IrOSc3 (space group Pm-3m, No. 221), Ir-193 Mossbauer data
functional: DFT-r2SCAN
Ir Mössbauer shift δ (w.r.t. Ir metal): 1.16 mm/s
Mössbauer quadrupole splitting of iridium: 0.00 mm/s

Ir2MgV (space group P4/mmm, No. 123), Ir-193 Mossbauer data
functional: DFT-r2SCAN
Ir Mössbauer shift δ (w.r.t. Ir metal): 0.89 mm/s

CaIr2Zn3 (space group P6/mmm, No. 191), Ir-193 Mossbauer data
functional: DFT-r2SCAN
Ir Mössbauer shift δ (w.r.t. Ir metal): -0.05 mm/s

CoIrAl2 (space group P4/mmm), 193Ir Mössbauer spectrum
functional: DFT-r2SCAN
Ir Mössbauer shift δ (w.r.t. Ir metal): -0.29 mm/s

Ir2MgNb (space group P4/mmm, No. 123), Ir-193 Mossbauer data
functional: DFT-r2SCAN
Ir Mössbauer shift δ (w.r.t. Ir metal): 0.80 mm/s

MnFeIrGe (space group Pmn21), 193Ir Mössbauer spectrum
functional: DFT-r2SCAN
Ir Mössbauer shift δ (w.r.t. Ir metal): 0.04 mm/s

CuIr2Rh (space group C2/m, No. 12), Ir-193 Mossbauer data
functional: DFT-r2SCAN
Ir Mössbauer shift δ (w.r.t. Ir metal): 0.49 mm/s

FeIr (space group Pnma, No. 62), Ir-193 Mossbauer data
functional: DFT-r2SCAN
Ir Mössbauer shift δ (w.r.t. Ir metal): 0.66 mm/s

Ge4IrPd3 (space group Pm, No. 6), Ir-193 Mossbauer data
functional: DFT-r2SCAN
Ir Mössbauer shift δ (w.r.t. Ir metal): -0.51 mm/s

In5Ir2La (space group Immm, No. 71), Ir-193 Mossbauer data
functional: DFT-r2SCAN
Ir Mössbauer shift δ (w.r.t. Ir metal): -0.05 mm/s

IrPtRhTi (space group Pmmm, No. 47), Ir-193 Mossbauer data
functional: DFT-r2SCAN
Ir Mössbauer shift δ (w.r.t. Ir metal): 0.64 mm/s

BaIrSb2 (space group R-3m, No. 166), Ir-193 Mossbauer data
functional: r2SCAN+rVV10
Ir Mössbauer shift δ (w.r.t. Ir metal): -0.80 mm/s

IrPtZn6 (space group Fmmm, No. 69), Ir-193 Mossbauer data
functional: DFT-r2SCAN
Ir Mössbauer shift δ (w.r.t. Ir metal): -0.81 mm/s

CuIr2Mg5 (space group Pbam, No. 55), Ir-193 Mossbauer data
functional: DFT-r2SCAN
Ir Mössbauer shift δ (w.r.t. Ir metal): 0.26 mm/s

Hf2IrN2 (space group I4/mmm, No. 139), Ir-193 Mossbauer data
functional: DFT-r2SCAN
Ir Mössbauer shift δ (w.r.t. Ir metal): -0.32 mm/s

BIrLaRh2 (space group P4/mmm, No. 123), Ir-193 Mossbauer data
functional: DFT-r2SCAN
Ir Mössbauer shift δ (w.r.t. Ir metal): 0.10 mm/s